Simulation summary

1. Ta in place of one Rh atom 4.0 Å below the Rh(110) surface: rev-vdW-DF2 (remark: this method missed its lab check on pure metals) ΔE$_{sub}$ (Ta from Ta(s), Rh to Rh(s)) -2.23 eV, segregation energy relative to the equivalent site 5.2 Å below the surface (negative if this site is favored) -0.11 eV